gaseous BMe2(NHtBu), name: (tert-butylamino)dimethylborane
functional: ωB97X-D3(BJ)
B–C interatomic distance (central atom to ligand): 1.588 Å
internuclear separation R(B–N): 1.405 Å
∠C–B–C: 118 degrees
C-B-N bond angle (min.): 117 degrees
largest angle subtended at B by C and N: 125 degrees